Calculated properties

Compound & Theory & Remark & Result \\
\hline
film of SnS$_2$ (0001) [P-3m1] on BN (110) [F-43m] & r2SCAN+rVV10 with HSE06 band edges & - & VBO (SnS$_2$ − BN) 0.681 eV; CBO (SnS$_2$ − BN) -2.83 eV \\
Nb (100) [Im-3m]/ZrO$_2$ (001) [P4$_2$/nmc] interface & r2SCAN+rVV10 & - & shortest distance across the interface 2.02 Å; interface dipole -0.610 eV \\
Ni (111) [Fm-3m]/Tl (10-10) [P6$_3$/mmc] interface, fit 4 & r2SCAN+rVV10 & - & interface separation energy 2.07 J/m^2; shortest distance across the interface 2.59 Å; interfacial contact potential 1.31 eV \\
VB$_2$ (10-11) [P6/mmm]/BeO (10-10) [P6$_3$mc] interface & r2SCAN+rVV10 & this method failed a lab check: work of separation & interface separation energy 0.585 J/m^2 \\